DFT results

Crystal  Space group  Case  Theory  Result
rhombohedral GaBAsSb  #160  -  PBE  wavenumber of the lowest-lying optical phonon at the Brillouin zone centre (negative if imaginary) 71.72 1/cm
tetragonal RbKCl2  #123  -  PBE  wavenumber of the lowest-lying optical phonon at the Brillouin zone centre (negative if imaginary) 29.00 1/cm; ⟨ε∞⟩ 2.572; long-wavelength index of refraction (isotropic average) 1.604; linear birefringence (e-ray index minus o-ray index) 0.000
orthorhombic SnPbSi2O8  #44  -  MACE-MPA-0 (machine-learned potential)  wavenumber of the lowest-lying optical phonon at the Brillouin zone centre (negative if imaginary) -255.1 1/cm
HfTiO4  P-4m2  on the lattice of HfZrO4  r²SCAN+SOC  wavenumber of the lowest-lying optical phonon at the Brillouin zone centre (negative if imaginary) -173.4 1/cm
B2 MgSc  Pm-3m  -2% uniaxial strain along [110]  PET-MAD-S 1.6 (machine-learned potential)  wavenumber of the lowest-lying optical phonon at the Brillouin zone centre (negative if imaginary) 270.7 1/cm
hexagonal-diamond Ge  P63/mmc  -  r²SCAN  wavenumber of the lowest-lying optical phonon at the Brillouin zone centre (negative if imaginary) 54.99 1/cm
ω-columbium  #191  -  PBEsol  wavenumber of the lowest-lying optical phonon at the Brillouin zone centre (negative if imaginary) -174.8 1/cm
orthorhombic Sc3AlN4  #65  +2% uniaxial strain along [001]  PBEsol  wavenumber of the lowest-lying optical phonon at the Brillouin zone centre (negative if imaginary) 177.5 1/cm